Simulation summary

Task: estimate the r²SCAN with HSE06 band edges result for Sn₃Ta on a HfO₂ substrate (remark: a learned potential made the glass; doubtful).
Answer: hole Schottky barrier 3.71 eV

Q: What does r²SCAN give for NiSi2 on InAlP2(110)?
A: The interfacial energy γ is 0.812 J m-2.

Q: What does r²SCAN+rVV10 with HSE06 band edges give for the tetragonal La₂Pd₂O₅(100)/hexagonal MoS₂(0001) heterojunction?
A: The valence band discontinuity ΔEv (positive if higher in La₂Pd₂O₅) is -0.250 eV and the conduction band discontinuity ΔEc (positive if higher in La₂Pd₂O₅) is 1.16 eV.

Task: estimate the r²SCAN+rVV10 with HSE06 band edges result for the CsCl-type TlCl(100)/cubic SrTiO₃(100) heterojunction.
Answer: valence band discontinuity ΔEv (positive if higher in TlCl) 1.02 eV and conduction band discontinuity ΔEc (positive if higher in TlCl) -0.0473 eV

Task: estimate the r²SCAN with HSE06 band edges result for the interface between Gd₃Si₅ and CdSe(101̄0) (remark: this method failed a lab check: a barrier's change between two contacts on one III–V crystal; this method failed a lab check: a barrier's change between two nitrides or other such compounds on Si or Ge; 4f levels left out).
Answer: electron Schottky barrier -0.323 eV and hole Schottky barrier 1.74 eV

Q: What does r²SCAN+rVV10 give for cubic CoSi(100) with a tetragonal HfSiS(001) overlayer?
A: The work of separation is 0.860 J m-2, the minimum interfacial distance is 2.19 Å and the work function of HfSiS minus that of CoSi is 0.0892 eV.

Q: What does r²SCAN+rVV10 give for cubic BeSe(110) with a fcc Ag(111) overlayer?
A: The minimum interfacial distance is 2.52 Å and the interface dipole is -0.105 eV.

Task: estimate the r²SCAN+rVV10 with HSE06 band edges result for La₂SiO₅(100) with an Ag(111) overlayer.
Answer: electron Schottky barrier 3.04 eV